Simulation summary

With HSE06, we obtain for a neutral Cd-on-Zn antisite in CdHg2ZnTe4 in P-4m2 (32-atom cell, from the pure elements) an energy of formation of 0.01 eV.